Simulation summary

HMe-amd adsorbed on Ni/Si-terminated NiSi(010) (axes b < a < c), HMe-amd: N,N'-dimethylacetamidine / rev-vdW-DF2 / minimum adsorbate–surface N–Si distance: 1.77 Å / minimum adsorbate–surface C–Si distance: 2.02 Å / minimum adsorbate–surface N–Ni distance: 2.08 Å / longest C–N bond in the adsorbed species: 1.52 Å / internal C-C bond length of the adsorbate: 1.53 Å
hydroxylated m-HfO2(-111) with terminal and bridging OH coverages of 2.3 and 2.3 nm⁻², Hf atom (bonded to 12 C) of intact adsorbed HfCp2Me2, coverage = 0.76/nm2 / PBEsol ΔSCF on r²SCAN+rVV10 geometries (remark: its lab check passed, but had no case like this; its calibration, in a metal, may not carry over; less sure for a transition metal in a compound) / Hf 4f7/2 core-level binding energy (CLBE, from the surface's pre-adsorption vacuum level, aligned to one measured peak): 20.77 eV
titanium monosilicide (TiSi) (space group Pnma), (1 0 0) surface, FeB-type (b shortest, a longest axis), 19.5 Å slab, step-cut in a 4.99 by 7.26 Å cell, on one of the slab's two surfaces, Si 1.07 Å under the outermost atom / DFT-r2SCAN (remark: r2SCAN probably overstates the clean faces' magnetism) / partial charge from Bader analysis: -1.13 e / nearest-neighbour Si-Si distance: 2.384 Å / local magnetic moment: 0.01 Bohr magnetons
silicon nitride wet-etch step in which water, aided by NH3, cleaves the Si-N bond of the model cluster Si(NH2)2(OH)-N(SiH3)2 in aqueous solution, with 3 extra explicit water molecules and 1 M etchant, via an associative route / ωB97M-V/SMD//B3LYP-D4 (remark: this method missed its lab check; probably overstates the barrier, as another protonated group would leave first; ωB97M-V's Si-N barriers are far below those from measured etch rates) / Gibbs free energy of activation ΔG‡ at 25 °C for the greatest climb from the reactants or any previously reached minimum (whether or not on the path): 87.0 kJ/mol / log10 k (Eyring, per bond, k in s⁻¹, 25 °C, 1 M etchant): -2.4 / base-10 logarithm of the second-order rate constant per bond in L/(mol·s) from the Eyring equation at 25 °C and infinite dilution: -0.5
Ca at the coincidence interface of Cu(111) with bcc Ta(110), 1 solute per 0.78 nm², 14:10 surface unit cell match, twist angle 10.2°, Ta strain 3.1% and -2.7% / DFT-r2SCAN (remark: not checked against measurements; an idealized interface, with no sites tried inside the Ta; the conductor would break within itself first) / solute energy on the Ta cleavage surface minus that on a substitutional site in bulk Cu (negative means segregation): -2.44 eV
SiO2-capped Si0.75Ge0.25(110) pseudomorphically strained to silicon, O atom (bonded to 2 Si at 1.62 Å with an angle of 128°; 2.2 Å from the defect's centre; 5.3 Å into the amorphous SiO2 from the interface) at a Si dangling bond (backed by three O) with added Cl (charge 0; 4.6 Å into the amorphous SiO2 from the interface) in a stack / HSE06 ΔSCF (remark: atoms' shifts narrowly missed their lab check; one small model of the interface) / O 1s core-electron binding energy shift (ΔCEBE), zeroed at the interior average of the amorphous SiO2 film without the defect: 0.02 eV
hexagonal boron nitride, Si_B–Si_B complex, at the measured lattice, charge +1, spin 1/2, about C1 symmetry, nucleus: N with 3 B at 1.44 to 1.45 Å, 3.77 Å from the atom with the most spin / DD-PBE0 on HSE06 geometries / ¹⁴N Fermi contact hyperfine constant: 1.94 MHz / nitrogen-14 anisotropic hyperfine parameter (A∥ − a)/2: 0.39 MHz / ¹⁴N nuclear quadrupole coupling constant: -0.07 MHz / N↑ − N↓ in the atom's Voronoi cell: 0.010 electrons
ZrSSe-on-ZrSe2 bilayer with the ZrSSe layer ordered Se-Zr-S upward, in the intermediate stacking midway between AbC AbC and AbC BcA, stacking sequence read from the bottom up, capital letters denote anions, lattice-matched by strain / HSE06-D3(BJ) on r²SCAN+rVV10 geometries (remark: not checked against measurements) / Δφ (electrostatic potential in vacuum, above minus below): 78.9 mV